DFT results

Cs2NH5 in Cm by DFT (PBEsol) → mean separation ⟨d⟩ between cesium and its 10 closest neighbors 3.121 Å